Simulation summary

We ran rev-vdW-DF2 on tetragonal NbZr3O8 (space group P-4m2) (remark: doubtful) and found that its DOS within ~0.4 eV of EF is 0.255 states/eV per atom. We ran LDA on WTe2 (space group Pmn21) and found that its DOS within ~0.4 eV of EF is 0.289 states/eV per atom. We ran PBE on orthorhombic TaNbW2Se8 (space group Cmmm) and found that its DOS within ~0.4 eV of EF is 0.479 states/eV per atom. We ran PBE+D3 on rhombohedral Cu4SiP10 (space group R3m) and found that its DOS within ~0.4 eV of EF is 0.100 states/eV per atom.